Calculated properties

Within HSE06-D3//r2SCAN+rVV10, Ta(NtBu)(NEt2)3 adsorbed on Si(100)-(2×1), with one H on each dimer atom (molecular adsorption, coverage 0.42 nm⁻²) (remark: not checked against measurements) is found to have a binding energy to the surface (negative if bound) of -0.93 eV.

Within HSE06-D3//r2SCAN+rVV10, MeNCH2 adsorbed on hydroxylated α-Al2O3(0001), with 15.3 bridging OH per nm² (molecular adsorption, coverage 0.73 nm⁻²) (remark: not checked against measurements) is found to have a binding energy to the surface (negative if bound) of -0.55 eV.